Li₄GaSbO₆ (C2, monoclinic) | DFT (r2SCAN) | electronic permittivity by r2SCAN 3.34
berlinite-type GaPO₄ | DFT (r2SCAN) | density 3.55 g/cm³ | energy above competing phases -60 meV/atom | cohesive energy 5.24 eV/atom [experiment: density = 3.57 g/cm³ (α-quartz homeotype, single crystal, 298 K)]
orthorhombic Ca₂Si | hybrid DFT (HSE06) | volume 28 Å³ per atom
Co₇Pd₆ (R3̄m, rhombohedral) | r²SCAN+DMFT at 600 K with a fixed double counting, paramagnetic, with an assumed rate for phonons | resistivity at 600 K by DMFT 80 μΩ cm